MS1 gives Ca2ZrO4 (calcium zirconium oxide) (I4/mmm, tetragonal) an energy of formation of -3.2 eV/atom.